crystal	space group	system	method	remark	result	experiment
Al3InSb4	P-43m	neutral Al-on-Sb antisite, 32-atom cell, from the pure elements	PET-OMat-S (machine-learned potential)	-	ΔE$_{f}$ 1.97 eV	-
TiS$_{3}$	-	neutral Ti vacancy in a sheet, 32-atom cell, S-rich	PBEsol	-	ΔE$_{f}$ 2.46 eV	-
Ta2W2Mo	I4mm	Nb substituting for Ta (next to 4 Mo, 5 Ta and 5 W), under +3% of biaxial strain in the (001) plane, 10% Nb	PBE	-	near-Fermi-level density of states (DOS, window half-width ≈ 0.4 eV) 0.590 states/eV per atom	-
Sc$_{3}$GaBAl$_{3}$N$_{8}$	No. 6	-	PBEsol	-	effective mass of electrons 0.32 m_e	-
YInN$_{2}$	No. 123	(110) surface plane, 9.5 Å film	PBE	doubtful: it includes the strain energy of another functional's geometry	surface energy γ 0.75 J m-2	-
LaAlO3	I4/mcm	-	PBE	-	calculated largest energy gap near the Fermi level 3.562 eV; calculated occupied-unoccupied gap 3.562 eV	LaAlO3 (perovskite): band gap = 5.6 eV (d-state bandgap)
Nb5VAs2	P-4m2	-	r2SCAN	-	near-Fermi-level density of states (DOS, window half-width ≈ 0.4 eV) 0.552 states/eV per atom; excess enthalpy over a mechanical mixture of Pm$\bar{3}$n V$_{3}$As and Pm$\bar{3}$n Nb$_{3}$As 37.46 meV/atom	-
Sr$_{2}$TiFeO$_{6}$	No. 225	Ca-on-Sr substitution, 1 in 8	PBEsol	doubtful	energy of substitution 0.22 eV	-